DFT results

When NaNiP3 in Cmmm (without spin polarization) is calculated with r²SCAN, the cell volume per atom is 15.8 Å^3/atom.
We ran r²SCAN on BaGeTeS in Pmn21 and found that its cell volume per atom is 30.4 Å^3/atom.
We ran r2SCAN+rVV10 on KHCl2 in R-3m and found that its cell volume per atom is 29.8 Å^3/atom.
We ran r²SCAN on Tl2Pd5Te2Se4 in C2/m and found that its cell volume per atom is 22.7 Å^3/atom.